Calculated properties

[the study of a defect (r2SCAN, against HSE06's band edges, with one trapped carrier's self-interaction removed)] B1 magnesium monoxide, interstitial carbon: defect's formation energy in mid-gap, under the growth that favours it = 8.08 eV, interstitial's formation energy in mid-gap, from its element = 8.08 eV
[r2SCAN] hexagonal HoGa3 (space group P63/mmc): formation energy = -0.56 eV/atom
[HSE06] monoclinic BaSrCaWO6 (space group Cm): theoretical least direct gap = 4.50 eV
[G₀W₀@r2SCAN, before the exciton] cubic Zn4Se3S (space group P-43m): theoretical band gap by G0W0, before the exciton = 2.89 eV
[r2SCAN+rVV10] PdTa3S6 (space group P6322), (0001) surface: surface energy = 0.56 J/m2
[HSE06+D3] MoSe2 (space group P63/mmc): volume = 18.8 Å³/atom
[r2SCAN] Heusler Co2MnSb: energy of the cheapest swap of two unlike atoms = 1.80 eV
[r2SCANh] triclinic KAg7Al8O16 (space group P1): theoretical band gap = 2.36 eV